[MACE-MPA-0 (machine-learned potential)] RhAuS2 (R-3m): C44 = 13.81 GPa, ν (Hill average) = 0.356, aggregate compressional wave velocity V_P = 3.861 km/s, speed of sound (shear waves, polycrystal) = 1.827 km/s, θ_D from the mean sound velocity = 226.7 K
[r²SCAN+SOC] HfCu2Rb2S4 (C222), -1.5% uniaxial strain along [001]: cell volume per atom = 24 Å^3/atom
[sX-LDA] PbCl4 (plumbic chloride) (I-42m): frequency of the lowest Γ-point optical mode (negative values denote imaginary frequencies) = 58.05 cm^-1
[PET-MAD-S 1.6 (machine-learned potential)] Ti2TaNbC4 (P4mm): frequency of the lowest Γ-point optical mode (negative values denote imaginary frequencies) = 117.7 cm^-1
[DFT (LDA)] YZrSb2 (R-3m): cell volume per atom = 26 Å^3/atom
[PET-OMat-S (machine-learned potential)] Zn3S2Te (I-4m2): Hill shear modulus = 26.62 GPa, Hill Young's modulus E_H = 69.07 GPa, C11 = 104.7 GPa, C12 = 22.31 GPa, C13 = 44.67 GPa, C33 = 78.46 GPa
[r²SCAN+rVV10] Hf2MoS6 (R-3): C13 = 12.09 GPa, C33 = 40.74 GPa, C44 = 12.56 GPa, max. atomic spin moment m_s = 1.500 μ_B, ν (Hill average) = 0.223
[DFT-PBEsol] Ti4Zn (I4/mmm): cell volume per atom = 16 Å^3/atom
[optB88-vdW] InGa2Al2N5 (R3m): directionally averaged hole effective mass (harmonic mean) = 0.632 m0
[DFT-PBEsol] SnS2 (tin(IV) sulfide) (I-42d): formation energy from the elements = -0.3 eV/atom [experiment: SnS2 (hexagonal, P-3m1): formation enthalpy = -153.6 kJ/mol (298.15 K)]
[HSEsol] CoSi2 (I4/mcm) (remark: without LO-TO splitting): highest optical phonon frequency at Γ = 455 cm^-1
[optB88-vdW] NbTi3CN3 (P4/mmm) (remark: doubtful: it includes the strain energy of another functional's geometry): formation energy from the elements = -1.6 eV/atom
[r²SCAN+D3(BJ)] VOBr (vanadium(III) oxybromide) (Pmmn): magnetic moment = 0.7 μB/atom
[r²SCAN+D3(BJ)-ATM] InMgRbBr6 (P312): cell volume per atom = 35 Å^3/atom
[MACE-MPA-0 (machine-learned potential)] Ni4HgSb (C2/m) (remark: without LO-TO splitting): highest optical phonon frequency at Γ = 185 cm^-1
[DFT-PBEsol] Hg2AgBS4 (I-4) (remark: doubtful): directionally averaged hole effective mass (harmonic mean) = 0.164 m0
[DFT (LDA)] HgMg3SeTe3 (P3m1) (remark: doubtful: it includes the strain energy of another functional's geometry): formation energy from the elements = -0.7 eV/atom
[DFT (LDA)] Y3ScPt4 (P4/mmm): computed bandgap = 0.0 eV
[MGGAC] Ti2Rh2BiAs (P-4m2): directionally averaged hole effective mass (harmonic mean) = 0.579 m0
[MACE-MPA-0 (machine-learned potential)] InCaSr2O (P4/mmm): bulk modulus B_0 = 42 GPa
[DFT-PBEsol] ZrHfNiSi3 (Amm2), on the lattice of ZrTiNiSi3 (remark: without LO-TO splitting): highest optical phonon frequency at Γ = 419 cm^-1
[r²SCAN+rVV10] SnMnTl2S4 (I-42m): max. atomic spin moment m_s = 4.376 μ_B
[DFT-r2SCAN] AgPtSc (I4mm): calculated density = 10.86 g/cm³, average nearest-neighbor distance ⟨d_NN⟩ = 2.788 Å, a-axis lattice constant = 3.461 Å, cell length c = 8.877 Å, mean distance between the platinum site and the 10 closest atoms = 2.870 Å
[SevenNet-l3i5 (machine-learned potential)] Au3V (I4/mmm) (remark: not the ground state; doubtful: it relaxed to a cell whose proportions differ from the given one's by over 8%): bulk modulus B_0 = 129 GPa